Calculations on an O atom (bonded to 4 In; 3.59 Å from the defect) at an O vacancy holding one H (charge +1; as H on metal; the missing O was bonded to 2 In and 1 Zn; nearest metals In at 2.1 Å, In at 2.1 Å, Zn at 2.7 Å, Zn at 3.6 Å and Zn at 3.6 Å) in reduced-density amorphous InGaZnO₄ (ρ = 5.53 g cm⁻³) with r²SCAN (remark: not checked against measurements; a learned potential made the glass; without the cell's charged background, about 0.2 eV higher per unit of positive charge; with the core hole its sign may differ) yield an initial-state O 1s core-level binding energy shift relative to the O average in the defect-free film of 0.01 eV and an initial-state contribution to the O 1s binding energy shift, referenced to the same atom with no defect present of 0.10 eV.